First-principles data

hydroxylated m-ZrO<sub>2</sub>(-111) at a bridging OH coverage of 4.5 nm⁻², C atom (bonded to H, 2 C and Ru, and to Zr of the surface) of intact adsorbed Ru(EtCp)2, at a coverage of 0.75/nm²
functional: PBEsol ΔSCF on r2SCAN+rVV10 geometries
remark: not checked against measurements
core-level C 1s binding-energy shift (relative to C bonded to H, 2 C and Ru in gaseous Ru(EtCp)2, 1.43, 1.43 and 2.18 Å from its heavy neighbours): -0.73 eV

fluorinated monoclinic HfO2(-111), with 18.3 F per nm², C atom (bonded to 3 H and C; C-C 1.53 Å; one of 3 alike) of intact adsorbed Hf(NEtMe)4, coverage 0.76 per nm²
functional: HSE06 ΔSCF on r2SCAN+rVV10 geometries
remark: not checked against measurements; the surface is metastable, as it has a lower form; a bond of the surface opens
C 1s BE shift referenced to C attached to 3 H and one C in TEMAHf vapor: 0.87 eV

bare Ir(111), C atom (in C2H4; bonded to 2 H and C, and to Ir of the surface; one of 2 alike) of the adsorbed product of the step Et* → CH2=CH2* + H* (earlier: Et is adsorbed alone), coverage 0.98 per nm²
functional: r2SCAN ΔSCF on r2SCAN+rVV10 geometries
remark: not checked against measurements; the product may have lower forms
E<sub>B</sub>(C 1s) + Φ(adsorbate-free surface) − E<sub>B</sub>(C 1s, C bonded to 3 H and C in C<sub>2</sub>H<sub>6</sub> gas): -2.21 eV
C 1s BE shift due to initial-state effects (reference: C attached to 3 H and one other C in an isolated C<sub>2</sub>H<sub>6</sub> molecule, after addition of the work function of the surface without adsorbate): 1.58 eV
final-state contribution ΔE<sub>final</sub> to the C 1s BE shift from C bonded to 3 H and C in gaseous C<sub>2</sub>H<sub>6</sub> (vacuum-referenced by adding the adsorbate-free surface's work function): -3.79 eV

Si<sub>3</sub>N<sub>4</sub>(0001) (β phase, NH<sub>2</sub>: 6.0 nm⁻², NH: 6.0 nm⁻²), C atom (in a molecule with no bond to the surface; bonded to H, 2 C and Hf; one of 10 alike) of intact adsorbed HfCp2Cl2, at a coverage of 0.67/nm²
functional: HSE06 ΔSCF on r2SCAN+rVV10 geometries
remark: not checked against measurements
core-level C 1s binding-energy shift (relative to C bonded to H, 2 C and Hf in gaseous HfCp2Cl2): -1.41 eV

amorphous InGaZnO4 with 6.9 OH per nm², C atom (in C6H16HfN2; bonded to 3 H and C; 2.7 Å above the adsorbate-free surface's top heavy atom) of the adsorbed product of the step O-H* + O-Hf(NEtMe)3* → (O)2Hf(NEtMe)2* + HNEtMe (earlier: Hf(NEtMe)4 binds at O-H and loses NEtMe as HNEtMe), coverage 0.86 per nm²
functional: HSE06 ΔSCF on r2SCAN+rVV10 geometries
remark: not checked against measurements; one small patch, and a learned potential made the glass; the surface is metastable, as it has a lower form; the product may have lower forms
C 1s BE shift referenced to C attached to 3 H and one C in TEMAHf vapor: 0.32 eV

pristine Co(0001), C atom (bonded to H, 2 C and Hf; one of 10 alike) of intact adsorbed HfCp2Cl2, at a coverage of 1.19/nm²
functional: PBEsol ΔSCF on r2SCAN+rVV10 geometries
remark: not checked against measurements; the hole is probably overscreened in this small cell; a charge-transfer final state, so the main line may lie higher
core-level C 1s binding-energy shift (relative to C bonded to H, 2 C and Hf in gaseous HfCp2Cl2, after adding the adsorbate-free surface's work function): -0.43 eV

Mo(110)-(2×1) with 0.5 ML of O in threefold hollow sites, C atom (bonded to H and 2 C, and to Mo of the surface) of intact adsorbed (benzene)(1,3-cyclohexadiene)ruthenium, at a coverage of 0.89/nm²
functional: PBEsol ΔSCF on r2SCAN+rVV10 geometries
remark: not checked against measurements; partly dissociated, with a bond stretched by over 18%; at best metastable, as a reacted form is lower
core-level C 1s binding-energy shift (relative to C bonded to H, 2 C and Ru in gaseous Ru(C6H6)(chd), a mean over 6 such atoms, after adding the adsorbate-free surface's work function): -1.17 eV

OH-terminated bixbyite In<sub>2</sub>O<sub>3</sub>(111) with a bridging OH density of 3.4 nm⁻², C atom (in C6H18N3Ti; bonded to 3 H and N; one of 6 alike) of the adsorbed product of the step O-H* + Ti(NMe2)4 → O-Ti(NMe2)3* + HNMe2, at a coverage of 0.56/nm²
functional: PBEsol ΔSCF on r2SCAN+rVV10 geometries
remark: not checked against measurements; the product may have lower forms
C 1s binding energy shift with respect to C bonded to 3 H and N in gaseous tetrakis(dimethylamido)titanium, average of 8 such atoms: -1.05 eV